Calculated properties

HfTiZn2 in Fm-3m
functional: HSE
formation enthalpy: -0.2 eV per atom

La3SeS2 in P-3m1
functional: HSE
DOS within ~0.2 eV of EF: 0.465 states/eV per atom